Relaxed structures from a DFT study of interstitial H near the interface of SiO2 on the polar faces of GaN

They can include metastable forms and reference structures, such as a clean host or a free molecule. Learned potentials proposed many of the starting structures, and made any amorphous part.

A periodic cell (Ga79H7N75O73Si33, charge -1), relaxed in r2SCAN:
267
Lattice="11.4786 0 0 -0.4415 11.4701 0 0.483 -0.349 25.1699" pbc="T T T"
N 2.304 8.855 0.433
N 8.462 7.196 0.496
N 4.595 11.114 0.6
N 9.381 4.183 0.694
N 6.248 4.883 0.744
N 3.221 5.737 0.714
N 0.118 6.484 0.705
N 5.41 8.01 0.682
N 1.889 0.462 0.843
N 1.009 3.471 0.843
N 10.709 9.562 0.823
N 7.72 10.356 0.848
N 10.315 1.19 0.891
N 7.195 1.926 0.894
N 4.107 2.725 0.963
Ga 10.25 7.734 1.244
Ga 4.073 9.348 1.212
Ga 3.717 0.882 1.341
Ga 8.015 5.433 1.259
Ga 1.877 7.067 1.256
Ga 7.201 8.545 1.311
Ga 1.027 10.091 1.311
Ga 6.757 0.113 1.381
Ga 8.978 2.429 1.425
Ga 2.76 3.999 1.432
Ga 11.122 4.743 1.351
Ga 4.996 6.204 1.367
Ga 0.561 1.704 1.489
Ga 5.878 3.186 1.519
Ga 9.456 10.893 1.484
N 1.893 7.045 3.241
N 10.245 7.772 3.236
N 4.087 9.315 3.214
N 6.746 0.117 3.341
N 3.674 0.888 3.325
N 11.142 4.721 3.311
N 8.054 5.491 3.25
N 4.981 6.253 3.308
N 7.185 8.531 3.269
N 1.017 10.068 3.274
N 0.579 1.675 3.411
N 8.947 2.433 3.38
N 5.863 3.188 3.433
N 2.761 3.975 3.364
N 9.414 10.843 3.41
Ga 3.21 5.768 3.942
Ga 0.115 6.52 3.897
Ga 8.501 7.257 3.929
Ga 5.409 8.047 3.916
Ga 2.343 8.813 3.924
Ga 10.738 9.537 3.939
Ga 1.907 0.373 3.96
Ga 10.284 1.166 4.018
Ga 7.186 1.896 4.003
Ga 4.078 2.675 3.998
Ga 0.994 3.47 3.99
Ga 9.37 4.235 3.955
Ga 6.31 4.993 3.975
Ga 7.632 10.31 3.962
Ga 4.538 11.076 3.955
N 1.889 0.371 5.913
N 7.166 1.905 5.939
N 4.071 2.684 5.947
N 0.991 3.452 5.92
N 9.364 4.234 5.906
N 6.296 4.992 5.921
N 3.221 5.754 5.888
N 0.121 6.513 5.869
N 8.498 7.267 5.892
N 5.418 8.042 5.888
N 2.343 8.821 5.885
N 10.743 9.547 5.892
N 7.629 10.314 5.918
N 4.538 11.081 5.918
N 10.28 1.153 5.963
Ga 8.931 2.439 6.533
Ga 11.142 4.721 6.524
Ga 1.901 7.031 6.5
Ga 10.264 7.782 6.531
Ga 9.409 10.807 6.542
Ga 6.748 0.118 6.567
Ga 3.644 0.882 6.556
Ga 0.589 1.661 6.563
Ga 5.852 3.205 6.555
Ga 2.744 3.984 6.553
Ga 8.046 5.499 6.585
Ga 4.976 6.263 6.568
Ga 7.181 8.537 6.565
Ga 4.104 9.302 6.57
Ga 1.009 10.071 6.576
N 1.924 7.036 8.426
N 6.756 0.122 8.521
N 3.635 0.886 8.505
N 0.6 1.65 8.517
N 8.91 2.432 8.457
N 5.837 3.211 8.501
N 2.711 3.995 8.492
N 11.135 4.698 8.464
N 8.021 5.492 8.546
N 4.979 6.258 8.529
N 10.254 7.784 8.481
N 7.189 8.542 8.527
N 4.116 9.303 8.54
N 9.428 10.792 8.489
N 1.008 10.076 8.552
Ga 10.261 1.155 9.014
Ga 0.153 6.507 8.99
Ga 7.155 1.929 9.139
Ga 4.042 2.712 9.067
Ga 9.363 4.2 9.116
Ga 4.537 11.116 9.133
Ga 1.9 0.38 9.238
Ga 0.969 3.44 9.185
Ga 6.251 4.969 9.24
Ga 3.203 5.758 9.176
Ga 8.504 7.267 9.192
Ga 5.449 8.016 9.202
Ga 2.328 8.783 9.153
Ga 10.74 9.526 9.215
Ga 7.667 10.325 9.169
N 0.22 6.507 10.849
N 10.222 1.163 10.886
N 3.978 2.743 10.948
N 9.346 4.181 11.044
N 7.112 1.935 11.088
N 3.209 5.75 11.096
N 2.366 8.789 11.103
N 7.735 10.349 11.11
N 4.527 11.139 11.109
N 0.893 3.407 11.203
N 8.5 7.247 11.162
N 5.472 8.039 11.207
N 1.921 0.39 11.285
N 6.195 4.943 11.252
N 10.783 9.465 11.253
Ga 4.122 9.332 11.503
Ga 11.098 4.82 11.58
Ga 6.795 0.136 11.728
Ga 0.418 1.548 11.721
Ga 8.914 2.398 11.665
Ga 5.708 3.102 11.738
Ga 10.34 7.567 11.675
Ga 9.529 10.889 11.687
Ga 3.74 1.032 11.753
Ga 2.708 3.983 11.793
Ga 8.007 5.426 11.75
Ga 1.88 6.986 11.789
Ga 7.259 8.597 11.876
Ga 1.085 10.021 11.95
Ga 4.892 6.268 11.956
O 10.612 6.004 13.011
O 10.982 0.335 13.168
O 4.864 2.018 13.21
H 2.733 3.918 13.317
H 1.651 6.933 13.294
O 8.931 1.959 13.42
O 6.175 11.201 13.444
O 8.178 5.219 13.527
O 7.379 8.861 13.664
O 1.448 9.799 13.694
O 4.713 6.483 13.76
Si 9.821 0.896 14.246
Si 9.6 5.517 14.208
Si 7.08 10.273 14.424
O 8.505 11.07 14.656
Si 4.958 2.406 14.821
O 6.049 3.627 14.838
O 10.173 4.18 14.877
O 3.009 8.074 15.008
Si 2.288 9.531 15.042
O 3.514 10.621 15.027
Si 3.865 6.711 15.126
O 9.636 6.77 15.204
O 2.817 5.461 15.303
O 3.518 2.9 15.365
O 10.575 1.641 15.462
O 5.442 1.178 15.734
O 0.994 3.454 15.652
O 6.094 10.215 15.719
Si 10.902 3.17 15.904
Si 2.485 4.012 15.938
O 7.35 5.861 15.956
Si 4.74 11.058 16.001
Si 6.769 4.343 16.118
Si 8.481 7.03 16.301
O 8.145 8.584 16.371
O 1.41 9.695 16.365
O 4.774 6.824 16.496
O 7.901 3.334 16.668
O 10.359 9.6 16.837
O 5.599 4.474 17.242
O 10.355 3.374 17.426
O 2.553 4.146 17.525
O 4.286 10.806 17.528
Si 0.32 9.564 17.579
Si 8.872 9.478 17.7
O 8.25 11.031 17.688
Si 5.27 5.972 17.805
O 9.086 6.616 17.762
Si 8.822 3.259 18.014
O 0.645 8.11 18.284
O 6.588 6.449 18.645
H 7.852 8.827 18.605
O 0.775 10.793 18.61
O 8.559 1.901 18.822
Si 2.77 4.887 18.929
O 4.054 5.873 18.86
Si 8.123 0.34 18.98
O 8.409 4.475 19.012
Si 8.152 6.087 18.975
Si 4.992 -0.206 19.057
O 9.938 9.52 19.103
O 6.529 0.233 19.182
O 4.113 1.137 19.334
O 1.49 5.786 19.334
Si 1.031 7.318 19.627
O 3.065 3.671 19.931
O 4.146 10.002 20.028
Si 1.241 -0.084 20.12
O 1.726 1.463 20.235
Si 3.219 2.109 20.276
O 2.297 8.071 20.303
O 8.748 -0.272 20.358
O 8.63 6.724 20.378
Si 9.614 10.258 20.476
O 11.256 7.208 20.677
O 11.286 -0.222 20.861
Si 2.949 9.399 20.948
O 1.841 10.564 21.051
Si 9.772 7.455 21.264
O 9.464 9.024 21.526
O 3.987 2.213 21.698
O 5.38 0.04 22.326
O 3.284 8.963 22.499
Si 4.854 1.47 22.811
O 9.644 6.768 22.774
O 5.75 8.948 23.405
O 4.922 4.455 23.511
O 11.061 4.595 23.535
O 1.14 7.644 23.499
O 6.063 2.227 23.6
O 9.786 2.223 23.612
O 8.37 4.412 23.63
O 2.329 5.031 23.56
O 6.974 6.546 23.647
O 1.135 1.202 23.737
O 7.797 -0.251 23.81
O 4.283 6.899 23.794
Si 2.297 8.709 23.77
O 9.922 10.636 23.846
Ga 5.611 10.687 23.768
Ga 0.766 5.9 23.905
Si 8.534 7.037 23.913
O 8.309 8.623 23.855
O 1.615 10.193 23.874
O 3.719 1.003 23.951
Si 9.797 3.763 24.037
Ga 6.61 4 23.963
Ga 10.867 0.882 24.07
Si 3.779 5.373 24.084
Si 5.742 7.547 24.079
Si 2.317 0.271 24.248
Si 8.45 10.159 24.244
H 7.642 1.544 25.038
H 1.504 3.066 24.989
H 11.138 9.337 24.976
H 4.674 2.402 25.118

A periodic cell (Ga79H7N75O73Si33, charge -1), relaxed in r2SCAN:
267
Lattice="11.4786 0 0 -0.4415 11.4701 0 0.483 -0.349 25.1699" pbc="T T T"
N 2.3 8.844 0.413
N 8.462 7.204 0.487
N 4.599 11.107 0.61
N 9.377 4.178 0.703
N 3.221 5.731 0.725
N 0.113 6.475 0.702
N 5.411 8.003 0.682
N 1.888 0.448 0.845
N 6.249 4.88 0.752
N 10.711 9.56 0.822
N 7.726 10.345 0.84
N 10.314 1.185 0.909
N 7.196 1.92 0.906
N 1.01 3.463 0.853
N 4.108 2.723 0.98
Ga 1.872 7.063 1.244
Ga 10.253 7.73 1.237
Ga 4.065 9.338 1.202
Ga 3.719 0.878 1.342
Ga 8.015 5.438 1.256
Ga 7.2 8.539 1.311
Ga 1.034 10.076 1.305
Ga 6.762 0.104 1.384
Ga 8.977 2.428 1.436
Ga 2.759 3.997 1.443
Ga 11.121 4.739 1.351
Ga 4.994 6.2 1.372
Ga 0.566 1.695 1.495
Ga 5.88 3.184 1.529
Ga 9.457 10.884 1.489
N 1.89 7.044 3.243
N 10.244 7.773 3.238
N 4.084 9.313 3.216
N 6.748 0.116 3.347
N 3.673 0.887 3.331
N 11.141 4.72 3.317
N 8.053 5.495 3.254
N 4.979 6.253 3.316
N 7.184 8.532 3.273
N 1.017 10.066 3.276
N 0.579 1.673 3.42
N 8.946 2.434 3.392
N 5.863 3.188 3.445
N 2.759 3.975 3.377
N 9.413 10.842 3.417
Ga 3.207 5.771 3.947
Ga 0.113 6.521 3.897
Ga 8.501 7.259 3.932
Ga 5.407 8.048 3.918
Ga 2.342 8.811 3.926
Ga 10.738 9.535 3.942
Ga 1.907 0.371 3.963
Ga 10.284 1.166 4.023
Ga 7.185 1.896 4.011
Ga 4.076 2.675 4.003
Ga 0.991 3.471 3.997
Ga 9.369 4.239 3.959
Ga 6.31 4.996 3.98
Ga 7.63 10.31 3.968
Ga 4.537 11.074 3.956
N 1.886 0.375 5.921
N 7.164 1.91 5.949
N 0.988 3.457 5.931
N 9.361 4.241 5.914
N 6.294 4.999 5.93
N 3.219 5.759 5.897
N 0.118 6.518 5.876
N 8.496 7.273 5.9
N 5.416 8.046 5.896
N 2.341 8.824 5.893
N 10.74 9.552 5.899
N 7.626 10.319 5.928
N 4.536 11.085 5.925
N 10.278 1.159 5.972
N 4.067 2.688 5.956
Ga 8.93 2.447 6.54
Ga 11.139 4.728 6.531
Ga 1.897 7.035 6.508
Ga 10.261 7.787 6.537
Ga 9.407 10.813 6.547
Ga 6.745 0.123 6.573
Ga 3.642 0.888 6.562
Ga 0.587 1.667 6.571
Ga 5.847 3.212 6.559
Ga 2.741 3.99 6.561
Ga 8.044 5.505 6.593
Ga 4.974 6.268 6.575
Ga 7.178 8.542 6.571
Ga 4.101 9.307 6.575
Ga 1.007 10.076 6.58
N 1.919 7.042 8.437
N 6.75 0.134 8.532
N 3.63 0.896 8.515
N 0.596 1.661 8.528
N 8.907 2.447 8.468
N 5.83 3.224 8.507
N 2.707 4.003 8.504
N 11.13 4.709 8.476
N 4.976 6.267 8.541
N 10.251 7.794 8.492
N 7.184 8.551 8.537
N 9.425 10.803 8.497
N 8.019 5.503 8.558
N 4.113 9.311 8.551
N 1.005 10.087 8.56
Ga 10.256 1.167 9.022
Ga 0.148 6.516 9.003
Ga 7.149 1.946 9.142
Ga 4.038 2.722 9.08
Ga 9.361 4.215 9.131
Ga 4.53 11.126 9.139
Ga 1.896 0.391 9.246
Ga 0.964 3.453 9.196
Ga 6.25 4.978 9.25
Ga 3.201 5.766 9.188
Ga 8.5 7.278 9.203
Ga 5.446 8.024 9.213
Ga 2.322 8.791 9.158
Ga 10.736 9.537 9.219
Ga 7.663 10.336 9.17
N 10.216 1.181 10.896
N 0.211 6.519 10.866
N 3.974 2.755 10.963
N 7.104 1.96 11.092
N 9.342 4.204 11.066
N 3.209 5.761 11.112
N 2.358 8.8 11.11
N 7.727 10.365 11.115
N 4.516 11.151 11.123
N 0.884 3.425 11.218
N 8.495 7.267 11.178
N 5.469 8.051 11.227
N 1.914 0.405 11.3
N 6.198 4.952 11.262
N 10.777 9.484 11.263
Ga 4.113 9.339 11.505
Ga 11.09 4.84 11.609
Ga 6.787 0.158 11.7
Ga 0.413 1.568 11.728
Ga 8.906 2.417 11.671
Ga 10.336 7.588 11.684
Ga 9.523 10.907 11.692
Ga 3.731 1.051 11.777
Ga 5.697 3.118 11.764
Ga 2.702 3.995 11.814
Ga 8.002 5.445 11.774
Ga 1.876 6.996 11.799
Ga 7.256 8.616 11.887
Ga 4.897 6.268 11.971
Ga 1.081 10.034 11.953
O 10.611 6.044 13.049
O 10.959 0.351 13.189
O 4.819 2.069 13.253
H 2.714 3.923 13.338
H 1.645 6.938 13.303
O 6.634 -0.144 13.44
O 8.933 2.008 13.433
O 8.174 5.291 13.558
O 7.389 8.95 13.673
O 1.431 9.802 13.703
O 4.784 6.405 13.785
Si 9.818 0.948 14.264
Si 9.591 5.583 14.25
Si 7.062 10.369 14.4
O 8.494 11.129 14.723
Si 4.922 2.457 14.869
O 6.044 3.654 14.87
O 3.138 8.107 14.88
O 10.142 4.26 14.963
Si 2.341 9.512 14.999
O 3.505 10.665 15.009
Si 3.904 6.701 15.12
O 9.613 6.852 15.249
O 2.8 5.507 15.292
O 10.569 1.699 15.474
O 3.51 2.975 15.461
O 0.977 3.505 15.69
O 6.087 10.25 15.695
O 5.409 1.209 15.765
Si 10.89 3.223 15.954
Si 2.456 4.095 16.015
O 7.361 5.889 15.998
Si 4.725 11.084 16.002
Si 6.763 4.364 16.152
Si 8.509 7 16.415
O 1.494 9.529 16.358
O 4.766 6.827 16.519
O 8.206 8.59 16.581
O 7.892 3.345 16.692
O 10.483 10.027 16.877
O 5.603 4.492 17.277
O 10.329 3.372 17.479
Si 9.006 9.717 17.462
O 4.282 10.756 17.513
O 2.452 4.328 17.58
Si 0.479 9.802 17.587
O 8.1 11.051 17.651
Si 5.245 5.982 17.848
O 9.098 6.53 17.842
Si 8.794 3.249 18.048
H 0.867 6.648 18.007
O 0.951 11.184 18.355
O 6.593 6.494 18.638
O 0.413 8.706 18.73
O 8.523 1.878 18.838
O 4.073 5.869 18.924
Si 8.044 0.343 19.009
Si 8.117 6.038 19.042
O 9.233 9.2 18.978
O 8.334 4.425 19.072
Si 2.787 4.865 19.075
Si 4.506 11.161 19.069
O 6.465 0.209 19.2
O 4.031 0.975 19.388
Si 0.981 7.166 19.407
O 3.27 3.52 19.799
O 1.615 5.589 19.853
Si 1.27 -0.081 19.968
O 4.149 9.876 20
O 2.316 7.933 20.09
Si 3.23 2.026 20.317
Si 9.496 10.102 20.308
O 8.251 11.145 20.342
O 1.709 1.436 20.383
O 10.773 11.086 20.381
O 8.54 6.677 20.452
O 11.192 7.037 20.534
Si 2.87 9.238 20.805
O 1.769 10.428 20.864
Si 9.804 7.359 21.227
O 9.559 8.96 21.441
O 4.008 2.19 21.727
O 5.376 0.021 22.346
O 3.193 8.85 22.384
Si 4.871 1.454 22.838
O 9.671 6.751 22.779
O 5.707 8.938 23.408
O 4.914 4.422 23.534
O 11.063 4.564 23.547
O 1.071 7.654 23.525
O 6.085 2.208 23.621
O 9.774 2.206 23.63
O 8.366 4.399 23.634
O 2.321 5.024 23.583
O 6.983 6.548 23.643
O 1.138 1.194 23.749
Si 2.271 8.69 23.707
O 7.799 -0.258 23.811
O 4.288 6.874 23.794
O 8.316 8.63 23.806
O 1.663 10.203 23.829
O 9.931 10.639 23.834
Ga 5.616 10.675 23.783
Ga 0.751 5.893 23.88
Si 8.544 7.044 23.895
O 3.731 1.01 23.983
Si 9.791 3.749 24.045
Ga 6.611 3.988 23.971
Ga 10.871 0.882 24.096
Si 3.775 5.357 24.092
Si 5.739 7.534 24.077
Si 8.46 10.157 24.233
Si 2.329 0.269 24.251
H 7.642 1.543 25.049
H 1.508 3.065 24.999
H 11.14 9.33 24.975
H 4.67 2.407 25.135

A periodic cell (Ga79H7N75O73Si33, charge -1), relaxed in r2SCAN:
267
Lattice="11.4786 0 0 -0.4415 11.4701 0 0.483 -0.349 25.1699" pbc="T T T"
N 2.283 8.882 0.447
N 8.432 7.221 0.527
N 4.568 11.146 0.599
N 9.358 4.207 0.702
N 6.225 4.905 0.742
N 3.206 5.766 0.719
N 0.095 6.51 0.707
N 5.387 8.043 0.693
N 1.868 0.494 0.839
N 0.99 3.497 0.844
N 10.684 9.587 0.83
N 10.293 1.213 0.906
N 7.175 1.954 0.895
N 4.089 2.746 0.948
N 7.695 10.391 0.858
Ga 4.052 9.38 1.218
Ga 3.694 0.91 1.343
Ga 7.99 5.452 1.27
Ga 1.857 7.091 1.258
Ga 10.231 7.757 1.254
Ga 7.176 8.578 1.326
Ga 1.006 10.121 1.31
Ga 6.729 0.143 1.383
Ga 8.957 2.456 1.436
Ga 2.746 4.024 1.423
Ga 11.103 4.769 1.351
Ga 4.98 6.231 1.369
Ga 0.544 1.731 1.492
Ga 5.855 3.212 1.518
Ga 9.433 10.915 1.496
N 1.884 7.067 3.247
N 10.238 7.795 3.246
N 4.079 9.34 3.222
N 6.737 0.142 3.347
N 3.664 0.911 3.327
N 11.135 4.743 3.314
N 8.046 5.513 3.26
N 4.976 6.277 3.313
N 7.177 8.557 3.282
N 1.008 10.092 3.277
N 0.571 1.698 3.415
N 8.939 2.456 3.389
N 5.854 3.209 3.433
N 2.756 3.997 3.361
N 9.406 10.865 3.42
Ga 3.204 5.79 3.942
Ga 0.108 6.541 3.902
Ga 8.495 7.279 3.937
Ga 5.402 8.07 3.922
Ga 2.335 8.837 3.926
Ga 10.732 9.559 3.947
Ga 1.899 0.396 3.963
Ga 10.279 1.189 4.024
Ga 7.178 1.92 4.008
Ga 4.071 2.698 3.999
Ga 0.989 3.494 3.991
Ga 9.365 4.258 3.962
Ga 6.303 5.015 3.979
Ga 7.623 10.335 3.97
Ga 4.53 11.1 3.96
N 1.893 0.391 5.918
N 7.174 1.926 5.945
N 0.996 3.472 5.923
N 9.371 4.254 5.913
N 6.304 5.012 5.926
N 3.228 5.774 5.891
N 0.125 6.533 5.876
N 8.504 7.287 5.901
N 5.424 8.061 5.895
N 2.348 8.841 5.89
N 10.747 9.567 5.901
N 7.635 10.333 5.927
N 4.543 11.1 5.924
N 10.287 1.173 5.97
N 4.076 2.703 5.95
Ga 8.941 2.461 6.539
Ga 11.149 4.741 6.531
Ga 1.906 7.05 6.502
Ga 10.27 7.801 6.54
Ga 9.416 10.828 6.549
Ga 6.755 0.137 6.569
Ga 3.65 0.902 6.559
Ga 0.596 1.682 6.569
Ga 5.858 3.226 6.557
Ga 2.75 4.004 6.554
Ga 8.054 5.518 6.593
Ga 4.985 6.282 6.571
Ga 7.188 8.556 6.573
Ga 4.111 9.32 6.573
Ga 1.015 10.09 6.581
N 1.939 7.051 8.429
N 6.775 0.136 8.523
N 3.652 0.901 8.509
N 0.62 1.668 8.526
N 8.936 2.453 8.465
N 5.857 3.228 8.503
N 2.728 4.011 8.492
N 11.153 4.716 8.473
N 5.003 6.274 8.533
N 10.271 7.801 8.493
N 7.209 8.556 8.538
N 4.136 9.314 8.545
N 9.447 10.811 8.498
N 8.045 5.508 8.555
N 1.026 10.093 8.559
Ga 10.282 1.173 9.024
Ga 0.171 6.523 9.001
Ga 7.18 1.945 9.132
Ga 4.06 2.729 9.064
Ga 9.387 4.22 9.134
Ga 4.557 11.129 9.129
Ga 1.92 0.395 9.245
Ga 0.988 3.46 9.193
Ga 6.279 4.985 9.244
Ga 3.226 5.774 9.171
Ga 8.524 7.281 9.208
Ga 5.471 8.028 9.212
Ga 2.347 8.796 9.155
Ga 10.759 9.543 9.222
Ga 7.687 10.34 9.174
N 10.258 1.18 10.9
N 4.007 2.76 10.944
N 0.244 6.522 10.861
N 7.156 1.947 11.074
N 9.382 4.201 11.068
N 3.247 5.765 11.085
N 2.394 8.797 11.105
N 7.763 10.362 11.117
N 4.557 11.145 11.103
N 0.921 3.428 11.212
N 8.529 7.259 11.182
N 5.506 8.049 11.229
N 1.953 0.399 11.305
N 6.243 4.952 11.254
N 10.811 9.483 11.262
Ga 4.151 9.339 11.499
Ga 11.13 4.845 11.61
Ga 6.82 0.155 11.711
Ga 3.781 1.048 11.747
Ga 0.456 1.569 11.726
Ga 8.947 2.413 11.674
Ga 5.749 3.112 11.717
Ga 10.37 7.588 11.688
Ga 9.558 10.906 11.694
Ga 2.743 4.002 11.796
Ga 8.045 5.439 11.789
Ga 1.916 6.989 11.789
Ga 7.295 8.612 11.892
Ga 4.928 6.259 11.96
Ga 1.118 10.023 11.957
O 10.653 6.062 13.051
O 10.988 0.337 13.195
O 4.986 1.972 13.15
H 2.777 3.962 13.313
H 1.699 6.884 13.292
O 8.948 1.975 13.434
O 6.221 11.221 13.433
O 8.254 5.229 13.569
O 7.482 8.901 13.684
O 1.472 9.706 13.698
O 4.811 6.367 13.768
Si 9.846 0.93 14.271
Si 9.667 5.55 14.261
Si 7.115 10.311 14.414
O 8.527 11.109 14.74
Si 5 2.347 14.768
O 6.057 3.598 14.863
O 10.295 4.234 14.929
O 3.096 7.944 14.936
Si 2.391 9.397 14.985
O 3.589 10.512 14.965
O 3.492 2.738 15.142
Si 3.948 6.573 15.134
O 2.949 5.301 15.339
O 9.661 6.791 15.297
O 10.599 1.675 15.485
O 5.484 1.119 15.689
O 6.142 10.18 15.715
O 1.075 3.406 15.803
Si 10.977 3.191 15.967
Si 2.636 3.839 16.008
O 7.391 5.83 15.978
Si 4.766 11.011 15.975
Si 6.797 4.304 16.138
Si 8.522 6.924 16.431
O 1.558 9.509 16.352
O 4.854 6.744 16.494
O 7.963 3.302 16.636
O 8.21 8.51 16.633
O 10.538 9.796 16.904
O 5.699 4.415 17.308
O 10.376 3.374 17.476
O 3.083 3.69 17.518
Si 9.04 9.616 17.501
O 4.25 10.785 17.487
H 1.646 5.401 17.579
Si 0.525 9.476 17.575
O 8.133 10.951 17.662
Si 5.218 5.879 17.854
O 9.072 6.465 17.879
Si 8.835 3.215 18.011
O 0.55 8.043 18.341
O 0.93 10.671 18.612
Si 2.536 4.869 18.692
O 6.547 6.398 18.71
O 8.593 1.818 18.763
O 3.939 5.801 18.793
Si 8.014 0.327 18.947
Si 4.87 -0.144 19.01
O 9.344 9.173 19.036
O 6.423 0.311 19.101
O 8.333 4.345 19.068
Si 8.083 5.953 19.064
O 3.953 1.162 19.253
O 1.508 5.792 19.726
Si 1.003 7.29 19.736
O 2.736 3.678 19.864
O 4.059 10.093 20.026
Si 1.194 -0.152 20.095
O 1.566 1.411 20.195
Si 3.038 2.16 20.187
O 2.213 8.207 20.303
O 8.154 11.128 20.31
Si 9.39 10.097 20.376
O 8.569 6.586 20.467
O 10.711 11.008 20.553
O 11.174 7.308 20.736
Si 2.892 9.482 20.984
O 1.758 10.625 21.156
Si 9.69 7.398 21.312
O 9.28 8.961 21.508
O 3.876 2.21 21.603
O 5.327 0.073 22.297
O 3.267 9.018 22.518
Si 4.764 1.51 22.732
O 9.617 6.772 22.841
O 5.729 8.993 23.421
O 5.981 2.265 23.527
O 4.905 4.519 23.497
O 11.035 4.606 23.545
O 1.133 7.659 23.504
O 9.745 2.241 23.625
O 8.335 4.425 23.637
O 2.304 5.041 23.591
O 1.086 1.211 23.731
O 6.941 6.58 23.665
O 7.76 -0.221 23.812
O 4.243 6.948 23.809
Si 2.28 8.73 23.783
Ga 5.565 10.742 23.75
O 9.881 10.663 23.832
O 3.664 1.038 23.911
Ga 6.573 4.011 23.946
Ga 0.742 5.917 23.897
O 8.284 8.648 23.887
O 1.575 10.205 23.904
Si 9.765 3.784 24.044
Si 8.495 7.062 23.958
Ga 10.826 0.905 24.095
Si 3.754 5.413 24.086
Si 5.71 7.588 24.088
Si 2.279 0.293 24.239
Si 8.412 10.19 24.252
H 7.637 1.567 25.038
H 1.484 3.097 24.989
H 11.113 9.359 24.983
H 4.658 2.41 25.1
